* F adsorbed on clean Mo(110), coverage 21.5 nm⁻², 0.84 nm² cell: r2SCAN+rVV10 (remark: a rebuilt layer, which a real surface needn't reach; from a provisional projection) back-bond strength as mean ICOHP before modification, Mo–Mo bonds that stay intact at surface Mo bonding to 3 added F -2.27 eV, ⟨ICOHP⟩ of intact Mo–Mo backbonds, after modification, surface Mo with 3 added F -2.02 eV